Within PBEsol, ZrTiGe$_2$Se$_2$ in P4mm (remark: without LO-TO splitting) is found to have a highest optical phonon frequency at Γ of 291 cm^-1. Within HSE06, the Rh-Ag-Cu compound Rh$_6$AgCu in C2/m is found to have an enthalpy of formation of 0.14 eV per atom. Within HSE12s, Ga$_2$Al$_4$P$_3$Sb$_3$ in P$\bar{4}$m2 ((001)-plane biaxial strain: -3.6%) is found to have a computed lowest direct band-gap energy E$_{dir}$ of 1.085 eV. Within PET-OMat-S (machine-learned potential), Ta4Mo3 in I4/mmm is found to have a V/N of 17.0 Å³ per atom.